At the r²SCAN+rVV10 level, BaLa2O4 (Cc) shows a magnetic moment of 0.00 μB/atom.